When the ordered AlSb0.125As0.875 (311) surface (space group F-43m) is calculated with r2SCAN, the surface energy is 1.00 J/m².

We ran r2SCAN+rVV10 on the SbS (12-1) surface (space group P21/c) and found that its surface energy is 0.20 J/m².